{"compound": "C15 CaPt2", "space_group": "Fd-3m", "method": "RPBE", "remark": "+0.75 eV on another face", "adsorption energy of CH3 by RPBE [eV]": -0.07}
{"compound": "CePdGa6", "space_group": "P4/mmm", "system": "(102) surface", "method": "RPBE", "adsorption energy of CH3 by RPBE [eV]": 0.80}